First-principles data

* gas-phase reaction LaI2 → LaI + I: a collision-limit estimate on PBE0-D3(BJ) (remark: not checked against measurements; a ground state's spin is unsure) log10 of an upper bound on the high-pressure rate constant in s⁻¹ at 200 °C -25.7, log10 of an upper bound on the high-pressure rate constant in s⁻¹ at 300 °C -18.6, log10 of an upper bound on the high-pressure rate constant in s⁻¹ at 400 °C -13.6
* gas-phase reaction Sr(acac)2 → Sr(acac) + acac, acac: acetylacetonato: a collision-limit estimate on PBE0-D3(BJ) (remark: not checked against measurements) log10 of an upper bound on the high-pressure rate constant in s⁻¹ at 200 °C -32.4, log10 of an upper bound on the high-pressure rate constant in s⁻¹ at 300 °C -23.1, log10 of an upper bound on the high-pressure rate constant in s⁻¹ at 400 °C -16.6
* gas-phase reaction Hf(NMe2)(OiPr)3 → Hf(OiPr)3 + NMe2: a collision-limit estimate on PBE0-D3(BJ) (remark: not checked against measurements) log10 of an upper bound on the high-pressure rate constant in s⁻¹ at 200 °C -19.5, log10 of an upper bound on the high-pressure rate constant in s⁻¹ at 300 °C -12.5, log10 of an upper bound on the high-pressure rate constant in s⁻¹ at 400 °C -7.6
* gas-phase reaction In(OH)2 → In(OH) + OH: a collision-limit estimate on r2SCAN-D4//PBE0-D3(BJ) (remark: not checked against measurements) log10 of an upper bound on the high-pressure rate constant in s⁻¹ at 200 °C -3.7, log10 of an upper bound on the high-pressure rate constant in s⁻¹ at 300 °C -0.1, log10 of an upper bound on the high-pressure rate constant in s⁻¹ at 400 °C 2.3
* the gas-phase reaction Re(CO)4 → Re(CO)3 + CO: a collision-limit estimate on ωB97M-V//PBE0-D3(BJ) (remark: not checked against measurements) log10 of an upper bound on the high-pressure rate constant in s⁻¹ at 200 °C -3.4, log10 of an upper bound on the high-pressure rate constant in s⁻¹ at 300 °C 0.4, log10 of an upper bound on the high-pressure rate constant in s⁻¹ at 400 °C 3.1
* the gas-phase reaction W(PF3)6 → W(PF3)5 + PF3: a collision-limit estimate on ωB97M(2)//PBE0-D3(BJ) (remark: not checked against measurements) log10 of an upper bound on the high-pressure rate constant in s⁻¹ at 200 °C -3.2, log10 of an upper bound on the high-pressure rate constant in s⁻¹ at 300 °C 1.0, log10 of an upper bound on the high-pressure rate constant in s⁻¹ at 400 °C 4.0
* gas-phase reaction GaMe2Et → GaMeEt + Me: a collision-limit estimate on ωB97M-V//PBE0-D3(BJ) (remark: not checked against measurements) log10 of an upper bound on the high-pressure rate constant in s⁻¹ at 200 °C -17.0, log10 of an upper bound on the high-pressure rate constant in s⁻¹ at 300 °C -10.8, log10 of an upper bound on the high-pressure rate constant in s⁻¹ at 400 °C -6.6
* the gas-phase reaction [V(NHMe)4]2 → 2 V(NHMe)4: a collision-limit estimate on ωB97M-V//PBE0-D3(BJ) (remark: not checked against measurements; spin-contaminated; a ground state's spin is unsure; at the collision or kT/h limit) log10 of an upper bound on the high-pressure rate constant in s⁻¹ at 200 °C 13.0
* gas-phase reaction [Ag(OEt)]2 → 2 Ag(OEt): a collision-limit estimate on PBE0-D3(BJ) (remark: not checked against measurements) log10 of an upper bound on the high-pressure rate constant in s⁻¹ at 200 °C 1.0, log10 of an upper bound on the high-pressure rate constant in s⁻¹ at 300 °C 4.3, log10 of an upper bound on the high-pressure rate constant in s⁻¹ at 400 °C 6.6
* gas-phase reaction Mo(CO)5(CNMe) → Mo(CO)4(CNMe) + CO, CNMe: methyl isocyanide: a collision-limit estimate on PBE0-D3(BJ) (remark: not checked against measurements) log10 of an upper bound on the high-pressure rate constant in s⁻¹ at 200 °C 0.5, log10 of an upper bound on the high-pressure rate constant in s⁻¹ at 300 °C 3.8, log10 of an upper bound on the high-pressure rate constant in s⁻¹ at 400 °C 6.1
* gas-phase reaction GaCl2(OtBu) → GaCl2 + OtBu: a collision-limit estimate on ωB97M(2)//PBE0-D3(BJ) (remark: not checked against measurements) log10 of an upper bound on the high-pressure rate constant in s⁻¹ at 200 °C -21.7, log10 of an upper bound on the high-pressure rate constant in s⁻¹ at 300 °C -14.4, log10 of an upper bound on the high-pressure rate constant in s⁻¹ at 400 °C -9.4
* the gas-phase reaction Sn(NHMe)4 → Sn(NHMe)3 + NHMe: a collision-limit estimate on r2SCAN-D4//PBE0-D3(BJ) (remark: not checked against measurements) log10 of an upper bound on the high-pressure rate constant in s⁻¹ at 200 °C -4.9, log10 of an upper bound on the high-pressure rate constant in s⁻¹ at 300 °C -0.7, log10 of an upper bound on the high-pressure rate constant in s⁻¹ at 400 °C 2.3
* the gas-phase reaction Ni(allyl)(hfac) → Ni(hfac) + allyl, hfac: hexafluoroacetylacetonato: a collision-limit estimate on PBE0-D3(BJ) (remark: not checked against measurements) log10 of an upper bound on the high-pressure rate constant in s⁻¹ at 200 °C -5.5, log10 of an upper bound on the high-pressure rate constant in s⁻¹ at 300 °C -1.1, log10 of an upper bound on the high-pressure rate constant in s⁻¹ at 400 °C 2.1
* the gas-phase reaction Sn(tBu)(NMe2)3 → Sn(NMe2)3 + tBu: a collision-limit estimate on CCSD(T)//PBE0-D3(BJ) (remark: not checked against measurements) log10 of an upper bound on the high-pressure rate constant in s⁻¹ at 200 °C -4.8, log10 of an upper bound on the high-pressure rate constant in s⁻¹ at 300 °C -0.4, log10 of an upper bound on the high-pressure rate constant in s⁻¹ at 400 °C 2.7
* gas-phase reaction MoCl5(OH) → MoCl5 + OH: a collision-limit estimate on CCSD(T)//PBE0-D3(BJ) (remark: not checked against measurements) log10 of an upper bound on the high-pressure rate constant in s⁻¹ at 200 °C -3.1, log10 of an upper bound on the high-pressure rate constant in s⁻¹ at 300 °C 0.5, log10 of an upper bound on the high-pressure rate constant in s⁻¹ at 400 °C 3.0
* gas-phase reaction Ir(allyl)(C2H4)2 → Ir(allyl)(C2H4) + C2H4: a collision-limit estimate on ωB97M(2)//PBE0-D3(BJ) (remark: not checked against measurements) log10 of an upper bound on the high-pressure rate constant in s⁻¹ at 200 °C 0.6, log10 of an upper bound on the high-pressure rate constant in s⁻¹ at 300 °C 3.7, log10 of an upper bound on the high-pressure rate constant in s⁻¹ at 400 °C 5.9
* the gas-phase reaction GaF3(NCMe) → GaF3 + MeCN, NCMe: acetonitrile: a collision-limit estimate on ωB97M(2)//PBE0-D3(BJ) (remark: not checked against measurements) log10 of an upper bound on the high-pressure rate constant in s⁻¹ at 200 °C 4.7, log10 of an upper bound on the high-pressure rate constant in s⁻¹ at 300 °C 6.9, log10 of an upper bound on the high-pressure rate constant in s⁻¹ at 400 °C 8.4
* gas-phase reaction [ZnCl(NH2)]2 → 2 ZnCl(NH2): a collision-limit estimate on ωB97M(2)//PBE0-D3(BJ) (remark: not checked against measurements) log10 of an upper bound on the high-pressure rate constant in s⁻¹ at 200 °C 0.9, log10 of an upper bound on the high-pressure rate constant in s⁻¹ at 300 °C 4.2, log10 of an upper bound on the high-pressure rate constant in s⁻¹ at 400 °C 6.4
* gas-phase reaction [Ir(CO)4]2 → 2 Ir(CO)4: a collision-limit estimate on CCSD(T)//PBE0-D3(BJ) (remark: not checked against measurements; the dimer is a loose pair) log10 of an upper bound on the high-pressure rate constant in s⁻¹ at 200 °C -2.2, log10 of an upper bound on the high-pressure rate constant in s⁻¹ at 300 °C 1.7, log10 of an upper bound on the high-pressure rate constant in s⁻¹ at 400 °C 4.4
* gas-phase reaction GeBr3 → GeBr2 + Br: a collision-limit estimate on ωB97M(2)//PBE0-D3(BJ) (remark: not checked against measurements) log10 of an upper bound on the high-pressure rate constant in s⁻¹ at 200 °C 1.0, log10 of an upper bound on the high-pressure rate constant in s⁻¹ at 300 °C 3.6, log10 of an upper bound on the high-pressure rate constant in s⁻¹ at 400 °C 5.5
* gas-phase reaction SnH2(NH2Me) → SnH2 + MeNH2: a collision-limit estimate on ωB97M(2)//PBE0-D3(BJ) (remark: not checked against measurements) log10 of an upper bound on the high-pressure rate constant in s⁻¹ at 200 °C 6.3, log10 of an upper bound on the high-pressure rate constant in s⁻¹ at 300 °C 8.1, log10 of an upper bound on the high-pressure rate constant in s⁻¹ at 400 °C 9.4
* gas-phase reaction GeHMe3 → GeHMe2 + Me: a collision-limit estimate on PBE0-D3(BJ) (remark: not checked against measurements) log10 of an upper bound on the high-pressure rate constant in s⁻¹ at 200 °C -17.1, log10 of an upper bound on the high-pressure rate constant in s⁻¹ at 300 °C -10.8, log10 of an upper bound on the high-pressure rate constant in s⁻¹ at 400 °C -6.4
* gas-phase reaction GaH3(CO) → GaH3 + CO: a collision-limit estimate on r2SCAN-D4//PBE0-D3(BJ) (remark: not checked against measurements) log10 of an upper bound on the high-pressure rate constant in s⁻¹ at 200 °C 11.2, log10 of an upper bound on the high-pressure rate constant in s⁻¹ at 300 °C 12.0, log10 of an upper bound on the high-pressure rate constant in s⁻¹ at 400 °C 12.5
* the gas-phase reaction AuMe3(vtms) → AuMe3 + SiMe3(vinyl), vtms: vinyltrimethylsilane: a collision-limit estimate on CCSD(T)//PBE0-D3(BJ) (remark: not checked against measurements) log10 of an upper bound on the high-pressure rate constant in s⁻¹ at 200 °C 10.8, log10 of an upper bound on the high-pressure rate constant in s⁻¹ at 300 °C 12.3